Compound, Symmetry, System, Functional, Remark, Result, measured
"amorphous HfO2 surface with an initial OH density of 6.7 nm⁻², after uptake of 0.8 HCl nm⁻²", -, surface area of 1.20 nm² per cell, HSE06//r²SCAN+rVV10, "a rebuilt layer, which a real surface needn't reach; one patch of a glass that a learned potential made", highest occupied level of the slab (relative to vacuum) -6.71 eV; lowest unoccupied level of the slab (relative to vacuum) -1.42 eV, -
"hydroxylated α-cristobalite SiO2(101) (single silanols, 4.9 OH/nm²)", -, "surface O atom (bonded to 2 Si, and to La of the adsorbate; 1.7 Å below the adsorbate-free surface's top heavy atom) beside the adsorbed product of the step La-O-H* + HfCl4 → La-O-HfCl3* + HCl (earlier: LaCp3 binds at O-H and loses Cp as CpH, then H2O replaces the grafted group's Cp with OH, releasing CpH (twice)), adsorbed at an areal density of 0.61/nm²", r²SCAN on r²SCAN+rVV10 geometries, the product may have lower forms, "Bader charge of O (ground state) -1.62 e; Bader charge of O (with the core hole, counting its charge) -0.91 e", -
reaction CHNH* → HCN* + H* on Si-terminated ZrSi2(021) (axes c < a < b), -, -, RPBE//rev-vdW-DF2, -, activation barrier from the adsorbed reactant 1.29 eV, -
w-AlN:Sc with Sc at 41.7% of cation sites, -, "(0001) film, εxx = εyy = +2%, single SQS cell (Al28Sc20N48), single ferroelectric domain", r²SCAN+rVV10, not checked against measurements, elastic constant C11 288 GPa; elastic constant C12 151 GPa; elastic constant C13 137 GPa; elastic constant C33 125 GPa; elastic constant C44 122 GPa, -
diamond cubic elemental silicon, "Fd-3m, No. 227", "substitutional iridium dopant (Ir_{Si}), in the q = +1 charge state", r2SCAN, such values missed their lab check; one k-point can split like atoms by about 0.3 eV; the frozen core may make Si's shifts 10 to 20% too large, initial-state Si 2p binding-energy shift from the perfect crystal (mean over 4 atoms 2.3 Å from the defect's centre) 0.46 eV; initial-state Si 2p binding-energy shift from the perfect crystal (mean over 9 atoms 3.8 Å from the defect's centre) 0.28 eV; initial-state Si 2p binding-energy shift from the perfect crystal (mean over 2 atoms 3.9 Å from the defect's centre) 0.27 eV, -
dissociation step *CH2C(C)C(C)CHCHCC → *CH2C(C)C(C)CHCHC + *C on the (0001) facet of Ru, -, -, optB88-vdW//rev-vdW-DF2, the same calculation in rev-vdW-DF2 missed its lab check, activation barrier from the adsorbed reactant 1.00 eV, -
cubic germanium, "Fd-3m, No. 227", "gallium on a germanium site at a coherent twin boundary (CTB) on (111), q = 0, impurity together with the carrier it contributes, as at high dopant concentration", r²SCAN (VASP), not checked against measurements, "segregation energy (on the site nearest the fault plane, negative if bound) -0.002 eV; segregation energy (on the lowest site near the fault, negative if bound) -0.004 eV", -
monoclinic indium gallium zinc oxide, "P2/m, No. 10", "silicon-vacancy pair (Si_{Ga}–V_{O}), Ga and Zn ordered in rows, charge +1, C1 but nearly Cs symmetry, local vibrational mode: the 2nd highest of 4, mainly a stretch of O-Si", r2SCAN, "its lab check passed, but had no case like this", harmonic wavenumber 877 cm-1; harmonic wavenumber (³⁰Si in place of ²⁸Si at the defect's Si) 867 cm-1; harmonic wavenumber (¹⁸O in place of ¹⁶O at an O 1.64 Å from the defect's Si) 850 cm-1, -
isolated slab with 6 metal-atom layers built from bulk ferroelectric Pca21 ZrO2 in the (001) orientation, -, "[001] polar axis, 1×2 in-plane cell, 3 F⁻ per 53 Å² cell added to the positive side, each paired with one F replacing O on the negative side", one-shot HSE06 on r²SCAN+rVV10 orbitals and geometries, not checked against measurements; the k-mesh can miss a band edge, ionisation energy (polarization's positive face) 8.04 eV; ionisation energy (polarization's negative face) 8.35 eV; electron affinity (polarization's positive face) 2.70 eV; electron affinity (polarization's negative face) 3.01 eV; calculated band gap (counting any surface states) 5.34 eV, -
aqueous dissociation ([In(C4H5O6)(H2O)5]^2+ = [In(C4H4O6)(H2O)4]^+ + H2O + H^+), -, "ligand, in any protonation state: L-tartrate", r²SCAN-D4/SMD//B3LYP-D4 with 12 explicit outer waters, the same calculation in ωB97M-V/SMD missed its lab check; the method's mean absolute error on like measurements is 2.6 log units, pKa at 25 °C 0.6, -
formation of Ir* and F* from IrF* on the Ir(111) surface with Si preadsorbed at an areal density of 16.5 nm⁻², -, in-plane cell area 1.03 nm², rev-vdW-DF2, "this method missed its lab check on clean surfaces' barriers; the surface itself rearranges; the layer has a lower arrangement that the search missed; the barrier may be far too high, as the path may not begin at the reactant's lowest pose; counts from the reactant's rearranged layer; the top may be too high, as its layer is in a higher form than the reactant's; the layer is metastable", reverse activation barrier from the separately adsorbed products 1.97 eV, -
pristine TiN (100) facet, -, "C atom (bonded to 2 O and C, and to N of the surface) of intact adsorbed tBuCOOH, adsorbed at an areal density of 0.86/nm²", r²SCAN ΔSCF on r²SCAN+rVV10 geometries, "not checked against measurements; at best metastable, as a reacted form is lower", "initial-state part of the C 1s shift (relative to C bonded to 2 O and C in gaseous tBuCOOH, after adding the adsorbate-free surface's work function) -0.20 eV", -
the reaction NHNH* → NHN* + H* on Pt(111), -, -, rev-vdW-DF2, this method missed its lab check, activation barrier from the adsorbed reactant 0.72 eV; energy of the transition state relative to the gas-phase reactant -0.90 eV, -
amorphous indium gallium zinc oxide with an atomic ratio of In:Ga:Zn = 2:1:1, -, "O atom (bonded to 1 In, 1 Ga and 1 Zn; 2.76 Å from the defect) at an O vacancy (charge 0; the missing O was bonded to 1 In and 2 Ga; nearest metals In at 1.5 Å, Ga at 1.7 Å, Ga at 2.8 Å, Zn at 3.2 Å and Zn at 3.3 Å)", r2SCAN, such values missed their lab check; a learned potential made the glass, quadrupole coupling C_Q of ¹⁷O 5.33 MHz; field-gradient asymmetry η 0.35, -
a-InZnO (In:Zn = 1:1), -, "O atom (bonded to 1 In and 2 Zn; 3.50 Å from the defect) at interstitial H (charge -1; as H on metal; nearest metals Zn at 1.7 Å, In at 1.8 Å, In at 3.1 Å, Zn at 3.1 Å and In at 3.3 Å)", LAK on r²SCAN geometries, such values missed their lab check; a learned potential made the glass; usually not the lowest form at this charge; includes a lasting rearrangement of the glass, quadrupole coupling C_Q of ¹⁷O 3.89 MHz, -
CsCl-type NiAl(110) with one surface Al vacancy per cell, -, 93 Å² surface cell, r²SCAN + Boltzmann transport, this method missed its lab check on pure metals, "diffuseness 1 - p of electron scattering (share of drift momentum lost, 0 if specular) 0.498; added resistivity times thickness per surface of a thick film (averaged over current directions) 6.90 μΩ cm nm; added resistivity times thickness per surface of a thick film (current along [001]) 5.35 μΩ cm nm; added resistivity times thickness per surface of a thick film (current along [1-10]) 8.44 μΩ cm nm; diffuse-scattering cross-section per defect 27.2 Å²; rise in resistivity times thickness over the clean surface's, scaled to one defect per nm² 3.77 μΩ cm nm", -
one N atom replacing one O atom in amorphous In-Ga-Zn oxide (In:Ga:Zn atomic ratio 5:1:3), -, "EF at the CBM, chemical potentials referenced to ½N2 and ½O2", DD-PBE0, "a learned potential made the glass; not checked against measurements, and a related check on crystals missed; a single hole may be bound too weakly", standard deviation over sites of the formation energy (charge 0) 0.25 eV, -
bare W(110), -, "ordered monolayer of the alcohol C4H10O (R-OH → RO* + ½ H2, R = butyl), 3.54 molecules per nm², 1 per cell", BEEF-vdW on rev-vdW-DF2 geometries, this kind of calculation missed its lab check; such changes were mostly too negative, change in work function on coating -1.96 eV, -
the gas-phase reaction SiMe4 + H2O → SiMe3(OH) + CH4, -, -, CCSD(T)//PBE0-D3(BJ), -, reaction enthalpy at 298 K -103.1 kJ/mol, -
gas-phase reaction WF4(OH)2 → WF3(OH)2 + F, -, -, r²SCAN-D4//PBE0-D3(BJ), -, bond dissociation enthalpy at 298 K 486.8 kJ/mol, -
short-circuited SrRuO3/BaTiO3/SrRuO3 (001) capacitor with a tetragonal P4mm film and RuO2-terminated electrodes, -, "17 cation planes thick, ending in BaO, cubic perovskite SrRuO3 strained to fit the film, abrupt single-domain model, with Pb in place of all the outermost cations at its top interface, polarized toward the top interface", RPBE on r²SCAN+rVV10 geometries, not checked against measurements; sensitive to spin; a band edge may be pinned at the Fermi level, out-of-plane electric field in the film (negative if it opposes the polarization) -2.1 MV/cm, -
a free-standing (010) film of 6 cation layers cut from polar orthorhombic (Pca21) Hf0.5Zr0.5O2, -, "polar axis c, Hf and Zr in alternate planes, with 3 H2O taken up on each face per 27 Å² cell", r²SCAN+rVV10, not checked against measurements, mean Bader charge of H2O bound to no cations (at the surface) -0.01 e, -
zinc-blende indium(III) phosphide, -, iron dopant on an indium site (Fe_{In}), HSE06, less sure for a partly filled d or f shell; this method missed its lab check, transition level above valence band (0/-1) 0.58 eV; transition level below conduction band (0/-1) 0.84 eV, "InP (F-43m): defect level above the valence band 650 meV (for Fe, acceptor), defect level below the conduction band 0.63 eV (for Fe, deep acceptor, Fe3+ on In site)"
"gas-phase ion-pair formation e⁻ + Ir(MeCp)(C4H6) → Ir(MeCp)⁻ + 1,3-C4H6⁺ + e⁻", -, ligand: butadiene, B2GP-PLYP-D3(BJ)//ωB97X-D3(BJ), not checked against measurements, thermochemical threshold energy at 0 K 12.77 eV, -